{"formula": "clean W(110) compared with amorphous HfO2 with an OH density of 6.7 nm⁻²", "case": "initial uptake of tetrakis(dimethylamido)hafnium after the inhibitor trimethoxy(phenyl)silane (100 Pa; a layer with a one-molecule gap in each cell wherever it stays), precursor at 10 Pa", "xc": "transition-state theory on r²SCAN+rVV10 (no better than guessing on published processes)", "remark": "this method missed its lab check on sticking probabilities; first steps on ideal surfaces, not a film's selectivity; one patch of a glass that a learned potential made; this approach missed its lab check on selectivity; uptake on HfO2 is rough; uptake on W(110) may be too high", "log10 of the uptake rate on W(110) over that on HfO2 (350 °C)": 9.5}